Computed values

triclinic Pb$_{2}$Al$_{3}$GaO$_{8}$ (P1, #1) was studied in DFT (LDA), where its E$_{f}$ equals -2.54 eV/atom.
InAuNiSn (P3m1) was studied in DFT-PBE (remark: doubtful: it includes the strain energy of another functional's geometry), where its E$_{f}$ equals -0.14 eV/atom.